crystal; symmetry; theory; remark; heat of formation [eV/atom]
tetragonal SrZn2GaSi; I4mm; r2SCAN+D4; -; -0.40
Sc2TeSe; P63/mmc; PBEsol+SOC; doubtful: it includes the strain energy of another functional's geometry; -1.49